Simulation summary

* RhSi in P21/c, (001) surface plane, d_slab = 5.1 Å: MS2 (remark: doubtful: it includes the strain energy of another functional's geometry) surface energy σ 1.7 J/m²
* Zn3SeTe2 in Imm2, (100) surface plane, d_slab = 8.4 Å: Stillinger-Weber (force field) surface energy σ 0.8 J/m²
* Ni3Zn2Ga in P4/mmm: LDA (remark: doubtful: it includes the strain energy of another functional's geometry) formation energy from the elements -0.3 eV atom⁻¹
* ordered Zr0.75Ti0.25C in Pm-3m: PBEsol D(E) averaged from about 0.4 eV below to about 0.4 eV above EF 0.164 states/eV per atom
* AlTaCSi in R3m, (11-20) surface, 6.1 Å film: AM05 vacuum work function 3.8 eV
* ordered In0.2Ga0.4Al0.4As in Cm, (010) surface plane, d_slab = 4.1 Å: r2SCAN (remark: doubtful: it includes the strain energy of another functional's geometry) surface energy σ 0.6 J/m²
* 3C-Ag, (001) surface plane, d_slab = 12.2 Å: PBE vacuum work function 4.1 eV [experiment: work function 4.64 eV (fcc, single crystal, (001) face)]
* Ti2Mo2CN in I-4m2, (100) surface, 4.2 Å film: r²SCAN+rVV10 D(E) averaged from about 0.2 eV below to about 0.2 eV above EF 0.657 states/eV per atom
* CuInAl in Fmmm: PET-MAD-S 1.6 (machine-learned potential) (remark: without LO-TO splitting) top zone-centre optical mode 247 1/cm
* Ga7As3PSb3 in P1: PBE polycrystalline longitudinal sound velocity 4.385 km s⁻¹, polycrystalline transverse sound velocity 2.594 km s⁻¹, θD from the mean sound velocity 289.8 K
* ZrSiC2 in P63mc, (11-20) surface, 6.6 Å film: PBEsol avg. NN distance rNN 1.914 Å, geometric slab thickness excluding atomic radii 5.209 Å, minimum atomic pair distance r_min 1.787 Å
* KMgP in P4/nmm, Ba-on-K substitution, substitution level 1/8: PBE (remark: doubtful) total magnetization of the cell 0.007 μB, highest spin moment of any atom 0.001 μB
* In3Se2S in Cm: optB88-vdW hole effective mass (harmonic mean over directions) 0.124 m0
* ordered Mg0.5Cd0.5, film with its surfaces parallel to the (110) planes, slab thickness of about 8 Å: r²SCAN+D3(BJ) D(E) averaged from about 0.2 eV below to about 0.2 eV above EF 0.343 states/eV per atom
* PtNi3Si4 in P4mm, Co-on-Ni substitution (site 2 of 3), doped with 8.33% cobalt: WC D(E) averaged from about 0.4 eV below to about 0.4 eV above EF 0.251 states/eV per atom
* Al2TeSe, Bi substituting for Se in a sheet, 1 in 12: PBE+D3 (remark: doubtful) EA 4.9 eV
* ordered W0.5Mo0.5S0.5Te1.5 in P3m1, Nb-on-Mo substitution, substitution level 1/4: r²SCAN0 (remark: doubtful) total magnetization of the cell 0.500 μB, highest spin moment of any atom 0.114 μB
* ordered AlAs0.75P0.25 in P-43m: PET-MAD-S 1.6+D3(BJ) (machine-learned potential) V/N 22 A^3/atom
* NiCu4 in C2/m, (001) surface plane, d_slab = 10.9 Å: r²SCAN+rVV10 vacuum work function 4.5 eV
* MoCrAl in I4mm, (110) surface plane, d_slab = 4.3 Å: PBEsol (remark: doubtful) avg. NN distance rNN 2.389 Å, geometric slab thickness excluding atomic radii 2.450 Å, minimum atomic pair distance r_min 2.249 Å
* HfTiBN in R3m, Se-on-B substitution, doped with 25% selenium: PBEsol D(E) averaged from about 0.4 eV below to about 0.4 eV above EF 0.373 states/eV per atom
* ordered BiBr0.5ClI1.5, 2D sheet: revPBE+D3(BJ) (remark: doubtful: it includes the strain energy of another functional's geometry) ΔE_mix vs. isostructural 2D Bi2Br3I3 and 2D Bi2Cl3I3 0.326 meV per atom
* TiSiO4 in Cmmm, (100) surface, 9.5 Å film: revTPSS ionization energy 7.5 eV
* ordered Rb0.5Na0.5LiO in Pmn21: SevenNet-0 (machine-learned potential) (remark: doubtful: the cell and its end members may not have kept one structure) ΔH_mix relative to RbLiO (Pnma) and NaLiO (Pnma) 34.00 meV per atom